First-principles data

NbHfP in No. 189 was studied in PBEsol, where its lowest optical phonon at the zone centre (negative if imaginary) equals 67.36 cm⁻¹.
Within PET-MAD-S 1.6 (machine-learned potential), GaOsMoLi in No. 216 is found to have a lowest optical phonon at the zone centre (negative if imaginary) of 176.9 cm⁻¹.
Ag2WS4 in I-42m (+1% uniaxial strain along [100]) was studied in rVV10, where its lowest optical phonon at the zone centre (negative if imaginary) equals 41.68 cm⁻¹.
Ga4BP4Sb in R3m (at 6 GPa) was studied in PET-OMAD-S (machine-learned potential), where its lowest optical phonon at the zone centre (negative if imaginary) equals 30.57 cm⁻¹.
Within MACE-MPA-0 (machine-learned potential), Ga3AlBi3As in Pm (on the lattice of Ga3AlSb3As) is found to have a lowest optical phonon at the zone centre (negative if imaginary) of 29.56 cm⁻¹.
CoNiTa in No. 194 (on the lattice of TaIrCo) was studied in PBEsol, where its lowest optical phonon at the zone centre (negative if imaginary) equals -45.08 cm⁻¹.
Within N12, YbCs2Cl4 in No. 139 (at 1.5 GPa) is found to have a lowest optical phonon at the zone centre (negative if imaginary) of -72.74 cm⁻¹.
AuMg2Eu in No. 63 was studied in MACE-MPA-0 (machine-learned potential), where its lowest optical phonon at the zone centre (negative if imaginary) equals 46.12 cm⁻¹.
Sn2HfS5Se in No. 8 (-1.5% uniaxial strain along [001]) was studied in r2SCAN+D3(BJ), where its lowest optical phonon at the zone centre (negative if imaginary) equals 37.60 cm⁻¹.
Al6P2AsSb3 in No. 156 (+3% biaxial strain in the (11-20) plane, other dimensions held) was studied in r2SCAN, where its lowest optical phonon at the zone centre (negative if imaginary) equals 38.79 cm⁻¹.
Within PET-MAD-S 1.6 (machine-learned potential), MoTi2C2Si in No. 156 is found to have a lowest optical phonon at the zone centre (negative if imaginary) of 73.90 cm⁻¹.
Rb2HfCl2I4 in C2/m (-1% uniaxial strain along [100]) was studied in r2SCAN, where its lowest optical phonon at the zone centre (negative if imaginary) equals 12.20 cm⁻¹.
SnMgSe2 in P63mc was studied in rVV10, where its lowest optical phonon at the zone centre (negative if imaginary) equals 20.31 cm⁻¹.
CaB2SiO6 in No. 148 was studied in PET-MAD-S 1.6 (machine-learned potential), where its lowest optical phonon at the zone centre (negative if imaginary) equals 197.5 cm⁻¹, its mean lattice thermal conductivity at 300 K equals 15.16 W/(m K), its lattice thermal conductivity across the c axis at 300 K equals 17.76 W/(m K), its lattice thermal conductivity along the c axis at 300 K equals 9.969 W/(m K) and its mean lattice thermal conductivity at 300 K with a single isotope of each element equals 15.41 W/(m K).
LaOBr in No. 129 (at 1 GPa) was studied in LDA+SOC, where its lowest optical phonon at the zone centre (negative if imaginary) equals 103.1 cm⁻¹.
Within PBEsol, MgAg2SiSe4 in Pmn21 is found to have a lowest optical phonon at the zone centre (negative if imaginary) of 25.00 cm⁻¹.
Within r2SCAN, ZnCd5Se4Te2 in No. 156 is found to have a lowest optical phonon at the zone centre (negative if imaginary) of 19.91 cm⁻¹, a mean lattice thermal conductivity at 300 K of 2.387 W/(m K), a lattice thermal conductivity across the c axis at 300 K of 2.490 W/(m K) and a mean lattice thermal conductivity at 300 K with a single isotope of each element of 2.413 W/(m K).
Co3PdGeSi3 in R3 was studied in PBEsol, where its lowest optical phonon at the zone centre (negative if imaginary) equals 130.4 cm⁻¹.
Within MACE-MPA-0 (machine-learned potential), AgLiAu6 in No. 65 (-1.5% uniaxial strain along [010]) is found to have a lowest optical phonon at the zone centre (negative if imaginary) of 45.12 cm⁻¹.
Within PBEsol, Pt5GaP in P4/mmm (-3% uniaxial strain along [110]) is found to have a lowest optical phonon at the zone centre (negative if imaginary) of 61.43 cm⁻¹.
Within MACE-MPA-0 (machine-learned potential), Sc2PBi in No. 194 (at 0.5 GPa) is found to have a lowest optical phonon at the zone centre (negative if imaginary) of 55.63 cm⁻¹.
CuAu2 in No. 71 (on the lattice of Au2Ag) was studied in PBEsol, where its lowest optical phonon at the zone centre (negative if imaginary) equals 54.31 cm⁻¹.
HgO2 in No. 205 was studied in PBEsol, where its lowest optical phonon at the zone centre (negative if imaginary) equals 36.42 cm⁻¹.
Au2VZr5 in No. 115 was studied in r2SCAN (remark: not the ground state), where its lowest optical phonon at the zone centre (negative if imaginary) equals 86.57 cm⁻¹.